Calculated properties

Be$_2$PN$_3$ [No. 36]
functional: r2SCAN
electron effective mass m$_e$* along the c direction: 0.42 m_0
electron m* (∥ a): 0.60 m_0
electron m* (∥ b): 0.83 m_0

C$_9$H$_{10}$N$_2$OS [No. 4]
functional: r2SCAN+rVV10
hole mass 14° off [10$\bar{1}$]: 4.1 m_0
hole mass 22° off [101]: 5.2 m_0
hole effective mass along b: 21 m_0

C$_{16}$H$_{11}$BrCl$_2$O$_2$ [No. 2]
functional: r2SCAN+rVV10
electric field gradient V$_{zz}$ at Br: 75.0 ×10²¹ V/m²
η$_Q$(Br): 0.09
absolute value of eQV_zz/h at the bromine nucleus: 560 MHz
max. NQR freq. (Br): 280 MHz

IrPdZnIn [No. 47]
functional: r2SCAN
C$_{abs}$/V of a small sphere in water (400–700 nm): 18 μm²/μm³
C$_{abs}$/V of a small sphere in water (700–1350 nm): 6.2 μm²/μm³

Li4Br3F [Pmn21]
functional: r2SCAN
electron effective mass m$_n$* (density of states): 0.47 m_0
300 K effective density of conduction-band states N$_C$: 8.2e+18 per cm³
spacing of the two lowest CBs: 1.57 eV
m$_h$*: 3.1 m_0
hole DOS mass m$_{dh}$: 7.0 m_0
effective density of states for holes at T = 300 K: 4.6e+20 per cm³

RbKCuCl$_4$ [No. 11]
functional: r2SCAN+rVV10 shifted to the HSE06 gap
calculated offset of the absorption onset above the band gap: 0.01 eV
direct optical absorption onset E$_{onset}$ at 10 μm⁻¹: 3.21 eV
589 nm absorption coefficient due to k-conserving transitions: 0.00 per μm
ideal PCE at 0.5 μm absorber thickness (direct transitions only): 12.1 %

CaGa$_4$Al [No. 191]
functional: r2SCAN
CIE 1976 lightness: 89
a* (CIELAB colour): 1
b*: -4
chroma C*: 4

Au$_{14}$SnAs [No. 38]
functional: r2SCAN
ΔE$_f$: 0.06 eV per atom

Mn$_2$Fe$_3$Ge [No. 141]
functional: r2SCAN
magnetization M: 0.00 Bohr magnetons per atom

K$_4$Mg$_3$MnF$_{12}$ [No. 229]
functional: r2SCAN+U
site-resolved magnetic moment (Mn): 4.23 μ_B

CdMn$_3$Cl$_8$ [No. 166]
functional: r2SCAN+U+rVV10 shifted to the HSE06 gap
direct optical absorption onset E$_{onset}$ at 1 μm⁻¹: 5.56 eV
calculated offset of the absorption onset above the band gap: 1.01 eV
direct optical absorption onset E$_{onset}$ at 10 μm⁻¹: 6.35 eV
589 nm absorption coefficient due to k-conserving transitions: 0.00 per μm
ideal PCE at 0.5 μm absorber thickness (direct transitions only): 0.0 %

PrZn$_3$P$_3$ [No. 194]
functional: r2SCAN shifted to the HSE06 gap
remark: 4f levels left out
calculated offset of the absorption onset above the band gap: 1.34 eV
direct optical absorption onset E$_{onset}$ at 10 μm⁻¹: 2.02 eV
589 nm absorption coefficient due to k-conserving transitions: 14 per μm
ideal PCE at 0.5 μm absorber thickness (direct transitions only): 3.2 %

Cu$_3$Au$_4$Al$_2$ [No. 12]
functional: r2SCAN
ε″ (interband, 3 eV): 9.3
ε″ (interband, 5 eV): 5.0

Rb2ZrBr4F2 [C2/m]
functional: r2SCAN+rVV10
calculated minimum direct band gap: 3.19 eV

Ba2ZnSe3 [Pnma]
functional: r2SCAN+rVV10
B$_0$: 42 GPa

Ba$_2$Zn$_4$Ge$_3$Bi [No. 115]
functional: r2SCAN
rigidity modulus: 29.9 GPa
Young's modulus: 76.1 GPa
Poisson's ratio: 0.27
calculated density: 6.87 g/cm3
bulk modulus: 56.2 GPa
universal elastic anisotropy index: 0.30